Calculated properties

* TaPdPt<sub>2</sub> in I4/mmm, temperature: 1000: PET-OMAD, anharmonic (SCPH), on a structure that the potential relaxed and DFT didn't static ω<sub>min</sub> in the supercell (SCPH, ML potential, T = 1000 K) 36 1/cm, SCPH static frequency of the lowest cell-doubling phonon at 1000 K with an MLIP 77 1/cm, static frequency of the lowest Γ-point optical phonon at 1000 K from SCPH with a machine-learned potential 116 1/cm, lattice anharmonicity σ from SCPH calculations at 1000 K with a machine-learned force field 0.30, V(1000 K) from SCPH with an ML potential 15.56 Å^3/atom, vibrational contribution to the free energy at 1000 K by SCPH with a machine-learned force field (MLFF) -432.8 meV/atom